r²SCAN gives interstitial H in loosely packed, low-density amorphous InGaZnO4 (5.53 g/cm³) (q = -1, H–In = 1.99 and 2.00 Å, nearest O at 2.48 Å from H) (remark: a learned potential made the glass; this method's wavenumbers just missed their lab check) a highest harmonic wavenumber of H of 1176 cm-1 and a Bader charge of H of -0.48 e.

r²SCAN ΔSCF on r²SCAN+rVV10 geometries gives a C atom (in C11H24N3Zr; bonded to 3 H and N; one of 6 alike) of reacted ZrCp(NMe2)3 (turned into C11H24N3Zr (with H from the slab, on O)) on α-cristobalite SiO2(101) with 4.9 single silanols per nm² (coverage 0.61 per nm²) (remark: not checked against measurements; other products may be lower) a core-level C 1s binding-energy shift (relative to C bonded to 3 H and N in gaseous ZrCp(NMe2)3) of 0.44 eV, an initial-state part of the C 1s shift (relative to C bonded to 3 H and N in gaseous ZrCp(NMe2)3) of 1.05 eV and a final-state (screening) part of the C 1s shift (relative to C bonded to 3 H and N in gaseous ZrCp(NMe2)3) of -0.61 eV.